First-principles data

We ran WC on Y₂Lu₂S₃O₄ in Amm2, No. 38 (remark: doubtful: it includes the strain energy of another functional's geometry) and found that its energy of mixing from Y4S3O4 and Lu4S3O4 in the Amm2 structure is -0.903 meV/atom.